Calculated properties

CoCuIn2 [#187], external pressure of 12 GPa by PBEsol -> atomic volume 14.8 Å³ per atom
AlP [#194] by LDA -> atomic volume 23.9 Å³ per atom